potassium gold sulfide (KAu₃S₂) (C2/m, no. 12) was studied in PBE+D3, where its electron effective mass equals 0.38 mₑ.
Within DFT-PBE, the Ti-Co-Al compound TiCo₂Al (P4/mmm, no. 123) (-0.8% [001] uniaxial strain) is found to have a mean density of states in a window of roughly ±0.2 eV centred on EF of 0.668 states/eV per atom and an average electron speed at the Fermi level of 2.913 10⁵ m/s.
lead magnesium selenide (PbMgSe₂) (R3̄m, no. 166) was studied in DFT-PBEsol, where its formation enthalpy equals -0.9 eV atom⁻¹.
the Mn-Fe compound Mn₃Fe₅ (Im3̄m, no. 229) was studied in rSCAN (remark: doubtful: it includes the strain energy of another functional's geometry), where its formation enthalpy equals 0.2 eV atom⁻¹.